DFT results

Within HSE06 ΔSCF, a Ge atom (bonded to 3 O at 1.86 to 1.92 Å; 0.0 Å from the defect's centre; 3.4 Å into the amorphous GeO2 from the interface) at a Ge dangling bond (backed by three O) (charge -1; 3.4 Å into the amorphous GeO2 from the interface) in a stack of Ge(001) with an overlayer of GeO2 (remark: atoms' shifts narrowly missed their lab check; one small model of the interface) is found to have a core-level Ge 2p binding-energy shift (relative to the same atom without the defect) of -2.43 eV. Within PBEsol ΔSCF on r²SCAN geometries, the germanium-germanium pair (GeSi–GeSi) in 4H-SiC (4H polytype, charge 0, on the Si site with 4 C at 1.89 to 1.90 Å, atom: Ge with 4 C at 1.95 to 1.97 Å, part of the defect) (remark: such values missed their lab check) is found to have a core-level Ge 2p binding-energy shift (relative to Ge on Si's site at charge 0) of -0.03 eV. Within PBEsol ΔSCF on r²SCAN geometries, Ge on In's site next to Zn on In's site in bixbyite In2O3 [Ia-3] (charge 0, on the In site with 6 O at 2.18 Å and the In site with 6 O at 2.13 to 2.23 Å, atom: Ge with 6 O at 1.88 to 2.00 Å, part of the defect) (remark: such values missed their lab check) is found to have a core-level Ge 2p binding-energy shift (relative to Ge on In's site at charge +1) of -0.49 eV. Within PBEsol ΔSCF on r²SCAN geometries, the beryllium-germanium pair (BeGa–GeGa) in β-Ga2O3 (charge 0, on the Ga site with 4 O at 1.84 to 1.87 Å, atom: Ge with 4 O at 1.76 to 1.79 Å, part of the defect) (remark: such values missed their lab check) is found to have a core-level Ge 2p binding-energy shift (relative to Ge on Ga's site at charge +1) of -0.41 eV. A Ge atom (bonded to 3 Si at 2.39 to 2.72 Å and 1 Ge at 2.43 Å; 2.1 Å from the defect's centre; 7.7 Å into the Si0.75Ge0.25 from the other interface) at a Si vacancy (charge -2; 8.9 Å into the Si0.75Ge0.25 from the interface) in a stack of SiO2/Si0.75Ge0.25(001) system with the in-plane lattice parameter fixed to that of Si was studied in HSE06 ΔSCF (remark: atoms' shifts narrowly missed their lab check; one small model of the interface; the alloy is an ordered stand-in), where its core-level Ge 2p binding-energy shift (relative to the same atom without the defect) equals -0.99 eV. The germanium-magnesium pair (GeAl–MgAl) in alpha-Al2O3 [R-3c] (charge 0, atom: Ge with 6 O at 1.88 to 1.92 Å, part of the defect) was studied in HSE06 ΔSCF on r²SCAN geometries (remark: such values missed their lab check), where its core-level Ge 2p binding-energy shift (relative to Ge on Al's site at charge +1) equals -0.56 eV. Within HSE06 ΔSCF, a Ge atom (bonded to 1 N at 1.92 Å and 3 Ge at 2.44 to 2.54 Å; bonded to the added N; 1.9 Å into the Ge from the interface) at a Ge dangling bond (backed by three Ge) with N in place of the Ge (charge -1; spin moment 1 μB; 1.1 Å into the Ge from the interface) in a stack of Ge(001) with an overlayer of Al2O3 (remark: atoms' shifts narrowly missed their lab check; one small model of the interface; the mean of any spin-split line) is found to have a core-level Ge 2p binding-energy shift (relative to the mean line inside the Ge without the defect) of -0.23 eV. A Ge atom (bonded to 1 Si at 2.40 Å and 2 Ge at 2.44 to 2.58 Å; 2.1 Å from the defect's centre; 6.3 Å into the Si0.5Ge0.5 from the interface) at a Si vacancy (charge 0; 4.9 Å into the Si0.5Ge0.5 from the interface) in a stack of pseudomorphic Si0.5Ge0.5 on Si(001) was studied in PBEsol ΔSCF on HSE06 geometries (remark: atoms' shifts narrowly missed their lab check; one small model of the interface), where its core-level Ge 2p binding-energy shift (relative to the mean line inside the Si0.5Ge0.5 without the defect) equals -0.20 eV, its initial-state part of the Ge 2p shift (relative to the mean line inside the Si0.5Ge0.5 without the defect) equals 0.04 eV and its final-state (screening) part of the Ge 2p shift (relative to the mean line inside the Si0.5Ge0.5 without the defect) equals -0.24 eV. A substitutional platinum dopant (PtGe) in diamond-cubic Ge (at the measured lattice, charge 0, atom: Ge with 1 Pt at 2.38 Å and 3 Ge at 2.43 to 2.44 Å, 2.4 Å from the defect) was studied in r²SCAN ΔSCF (remark: such values missed their lab check; the ground state's spin is unsure; one k-point can split like atoms by about 0.3 eV), where its core-level Ge 2p binding-energy shift (relative to the perfect crystal) equals -0.63 eV, its initial-state part of the Ge 2p shift (relative to the perfect crystal) equals -0.58 eV and its final-state (screening) part of the Ge 2p shift (relative to the perfect crystal) equals -0.05 eV. Within r²SCAN ΔSCF on HSE06 geometries, a Ge atom (bonded to 1 F at 1.75 Å, 1 Si at 2.45 Å and 2 Ge at 2.47 to 2.50 Å; bonded to the added F; 0.5 Å into the Si0.25Ge0.75 from the interface) at a Ge dangling bond (backed by two Ge and one Si) with added F (charge 0; 0.2 Å into the amorphous SiO2 from the interface) in a stack of SiO2/Si0.25Ge0.75(001) stack (unstrained substrate) (remark: atoms' shifts narrowly missed their lab check; one small model of the interface; the alloy is an ordered stand-in) is found to have a core-level Ge 2p binding-energy shift (relative to the same atom without the defect) of 0.61 eV. Within r²SCAN ΔSCF, the germanium-zinc pair (GeAl–ZnAl) in wurtzite AlN [P6_3mc] (charge 0, atom: Ge with 4 N at 1.83 to 1.89 Å, part of the defect) (remark: such values missed their lab check) is found to have a core-level Ge 2p binding-energy shift (relative to Ge on Al's site at charge +1) of -0.62 eV, an initial-state part of the Ge 2p shift (relative to Ge on Al's site at charge +1) of -0.62 eV and a final-state (screening) part of the Ge 2p shift (relative to Ge on Al's site at charge +1) of 0.00 eV. The germanium-zirconium pair (GeLa–ZrLa) in A-La2O3 (charge +2, atom: Ge with 4 O at 1.76 to 1.81 Å, part of the defect) was studied in HSE06 ΔSCF on r²SCAN geometries (remark: such values missed their lab check), where its core-level Ge 2p binding-energy shift (relative to Ge on La's site at charge +1) equals 0.02 eV. Within r²SCAN ΔSCF, the gallium-vacancy pair (GaGe–VO) in rutile GeO2 [P4_2/mnm] (charge -1, atom: Ge with 5 O at 1.91 to 1.95 Å, 1.8 Å from the defect) (remark: such values missed their lab check) is found to have a core-level Ge 2p binding-energy shift (relative to the perfect crystal) of -1.08 eV, an initial-state part of the Ge 2p shift (relative to the perfect crystal) of -0.49 eV and a final-state (screening) part of the Ge 2p shift (relative to the perfect crystal) of -0.59 eV. Within HSE06 ΔSCF on r²SCAN geometries, the aluminum-germanium pair (AlGa–GeGa) in hexagonal GaN (charge +1, atom: Ge with 4 N at 1.88 to 1.89 Å, part of the defect) (remark: such values missed their lab check) is found to have a core-level Ge 2p binding-energy shift (relative to Ge on Ga's site at charge +1) of 0.00 eV. A Ge atom (bonded to 2 Si at 2.33 to 2.38 Å, 1 Al at 2.38 Å and 1 Ge at 2.42 Å; bonded to the added Al; 1.8 Å into the Si0.75Ge0.25 from the Si0.75Ge0.25/SiO2 interface at the channel's lower face) at a Si dangling bond (backed by two Ge and one O) with Al in place of the Si (charge 0; 0.7 Å into the Si0.75Ge0.25 from the Si0.75Ge0.25/SiO2 interface at the channel's lower face) in a stack of HfO2/SiO2 dielectric stack on the (001) surface of Si0.75Ge0.25 constrained in plane to the Si lattice constant was studied in PBEsol ΔSCF on HSE06 geometries (remark: atoms' shifts narrowly missed their lab check; one small model of the interface; the alloy is an ordered stand-in), where its core-level Ge 2p binding-energy shift (relative to the same atom without the defect) equals -0.17 eV, its initial-state part of the Ge 2p shift (relative to the same atom without the defect) equals -0.11 eV and its final-state (screening) part of the Ge 2p shift (relative to the same atom without the defect) equals -0.06 eV. The germanium-hydrogen pair (Ge_Y–H_i) in cubic Y2O3 [Ia-3] (charge +2, on the Y site with 6 O at 2.25 to 2.33 Å, atom: Ge with 4 O at 1.80 to 1.83 Å, part of the defect) was studied in PBEsol ΔSCF on r²SCAN geometries (remark: such values missed their lab check), where its core-level Ge 2p binding-energy shift (relative to Ge on Y's site at charge +1) equals 0.27 eV. Ca on Zr's site next to Ge on Zr's site in monoclinic ZrO2 [P21/c] (charge -2, atom: Ge with 6 O at 1.82 to 2.08 Å, part of the defect) was studied in HSE06 ΔSCF on r²SCAN geometries (remark: such values missed their lab check), where its core-level Ge 2p binding-energy shift (relative to Ge on Zr's site at charge 0) equals -0.46 eV.